First-principles data

| formula | space group | case | functional | volume [Å³ per atom] |
|---|---|---|---|---|
| Ti2Au3In3 | Amm2 | at 1.5 GPa | MACE-MPA-0 (machine-learned potential) | 18.6 |
| ordered AgTa₀.₅Nb₀.₅O₃ | R3 | +1% biaxial strain in the (11-20) plane | GGA-PBE | 12.6 |